First-principles data

Au (gold) (#139), (100) face, film thickness 15.2 Å / DFT-LDA / average nearest-neighbor distance ⟨d_NN⟩ 2.786 Å / extent of the slab's atomic coordinates along the surface normal 13.54 Å / minimum interatomic distance 2.764 Å